freestanding (111)-oriented HfO₂ thin film 6 cation layers thick, cut from the ferroelectric orthorhombic Pca2_1 phase, polar axis c, with 1 × (OH⁻ added on the positive face and H⁺ added on the negative face), doped with 2 Gd for Hf and 1 O vacancy per 45 Å² cell, dopants in the middle layers; one-shot HSE06 on r2SCAN+rVV10 orbitals and geometries (remark: not checked against measurements; the doped film is only metastable); dopant formation energy with bixbyite Gd₂O₃ as source and monoclinic HfO₂ as sink: 0.255 eV per Gd
slab model of the monoclinic ZrO₂ (001) surface (P21/c, free-standing, 6 cation layers), 2×1 cell, bare, doped with 2 Gd for Zr and 1 O vacancy per 54 Å² cell, dopants in the second cation layer; r2SCAN on r2SCAN+rVV10 geometries (remark: not checked against measurements; includes a lasting rearrangement of the host); dopant formation energy with bixbyite Gd₂O₃ as source and monoclinic ZrO₂ as sink: -0.127 eV per Gd; change in the vacuum level difference across the slab relative to the undoped slab (surface closer to the dopants minus surface farther away): -0.55 eV